First-principles data

BaSr3O4 (Pm-3m), (210) surface; r²SCAN; surface energy: 0.80 J m-2
scheelite-type calcium tungstate(101); r²SCAN; surface energy: 0.70 J m-2
HfZr4C4(201) (C2/m); r²SCAN; surface energy: 2.25 J m-2
Zr3Ga5(110) (Cmcm); r²SCAN; surface energy: 1.52 J m-2